According to rev-vdW-DF2, the band of the antisymmetric Si-O stretch of O bonded to two Si (one mode per cell) at the reacting site after the step O-H* + SiMe3(NMe2) → O-SiMe3* + HNMe2 on Si(100)-(2×1), with one OH and one H on each dimer, and every OH on the same side of the row (1.2 nm² cell) (remark: the product may have lower forms) has an avg. bond length (stretching bonds) of 1.666 Å.

According to rev-vdW-DF2, a 4-layer MoSe2 slab with stacking order AbA-CaC-AbA-BcB (bottom-up stacking notation, uppercase anions) (remark: not checked against measurements) has an average electrostatic potential at the atoms of layer 2 relative to those of layer 1 (layers numbered from the bottom) of 61.4 mV, an average electrostatic potential at the atoms of layer 3 relative to those of layer 2 (layers numbered from the bottom) of -52.7 mV and an average electrostatic potential at the atoms of layer 4 relative to those of layer 3 (layers numbered from the bottom) of -63.5 mV.

According to r2SCAN with half a core hole, an O atom (of a hydroxyl; neighbours In at 2.09 Å (which has 5 O), Zn at 2.21 Å (5 O), In at 2.24 Å (6 O); H at 1.005 Å; 1.0 Å from the defect) at interstitial H (charge +1; as a hydroxyl; nearest metals In at 2.5 Å, In at 2.7 Å, In at 2.7 Å, Zn at 2.8 Å and Zn at 2.9 Å) in amorphous In-Zn oxide (In:Zn = 1:1) (remark: such values missed their lab check; a learned potential made the glass; includes a lasting rearrangement of the glass) has an O K-edge NEXAFS onset shift referenced to the same atom without the defect of 2.09 eV and an O K-edge absorption centroid shift relative to the same atom without the defect of 1.49 eV.

At the r2SCAN+rVV10//rev-vdW-DF2 level, CHCHCHCH* → CHCHCHC* + H* on Mo(110) (remark: not checked against measurements) shows an energy of reaction with all species adsorbed separately of -0.42 eV.

According to PBEsol + Landauer transport, Zn-doped Σ5 (210)[001] symmetric tilt grain boundary in fcc Ir (substitutional (Ir replaced), solute loading 6.05 atoms per nm²) (remark: the same calculation in r2SCAN missed its lab check on pure metals' clean boundaries; may not be converged) has a RA_doped − RA_clean of 0.515 fΩ m², a resistance-area product of 0.963 fΩ m², a mean reflection coefficient for electrons of 66.5 % and an areal Landauer conductance of 0.6909 ×10¹⁵ S/m².

At the rev-vdW-DF2//r2SCAN+rVV10 level, the etch step (*O)2Si(OH)2 + HF(g) + H2O(g) → (*O)2SiF(OH) + H2O(g) + H2O(g) (HF replacing OH, with H2O as the proton's relay) on hydroxylated α-quartz SiO2(0001) with 9.7 geminal silanols per nm² (1.44 nm² surface cell) (remark: r2SCAN+rVV10 missed its lab check on barriers) shows an activation barrier relative to the adsorbed state of 0.80 eV, a transition-state energy vs. reactants at infinite separation of -0.21 eV, a backward barrier from the adsorbed product state of 0.92 eV and a max_(i<j) (Ej − Ei) along the reaction path, including desorption of 1.06 eV.

According to r2SCAN-D4//ωB97X-D3(BJ), the pre-reaction complex of the gas-phase reaction WCl5 + C6H5OH → W(OC6H5)Cl4 + HCl (doublet; second reactant: a molecular model of a phenolic hydroxyl; surface modeled: an oxidised carbon mask, or a resist) (remark: not checked against measurements; strong spin-orbit coupling is left out) has a relative enthalpy at 298 K (vs. separated reactants) of -52.2 kJ mol⁻¹.

According to ωB97M-V//ωB97X-D3(BJ), the gas-phase dissociative ionization e⁻ + ZrCp(NH2) → ZrCp + NH2⁺ + 2 e⁻ (remark: not checked against measurements; a ground state's spin is unsure) has a 0 K thermochemical threshold energy of 15.53 eV.

At the B2GP-PLYP-D3(BJ)//ωB97X-D3(BJ) level, the gas-phase dissociative ionization e⁻ + Rh(C4H6) → Rh⁺ + 1,3-C4H6 + 2 e⁻ (ligand: butadiene) (remark: not checked against measurements; an atom's spin-orbit lowering may be too small) shows a 0 K thermochemical threshold energy of 9.57 eV.

At the r2SCAN+rVV10 level, the reaction Ru(chd)(CO)3 → Ru(chd)(CO)2* + CO* (Ru(chd)(CO)3 = tricarbonyl(1,3-cyclohexadiene)ruthenium) on clean Cu(111) surface (0.88 nm² supercell) shows a Bader charge of the reacting Cu atom at the transition state of 0.13 e, a Bader charge of the reacting Ru atom at the transition state of 0.66 e and a Bader charge of the reacting C atom at the transition state of 0.72 e.

At the PBEsol ΔSCF on r2SCAN+rVV10 geometries level, a Se atom (bonded to 2 H, and to Rh of the surface) of intact adsorbed H2Se on clean Rh(111) surface (adsorbed at a surface density of 1.01 × 10¹⁴ per cm²) (remark: its lab check passed, but had no case like this; its calibration, in a metal, may not carry over; at best metastable, as a reacted form is lower) shows a Se 3d5/2 core-level binding energy (CLBE, Fermi-level reference, aligned to one measured peak) of 55.76 eV.

At the rev-vdW-DF2 level, Co_W–V_S complex in free-standing monolayer 2H-WS2 shows a most stable charge state for EF at midgap of 0.00 e.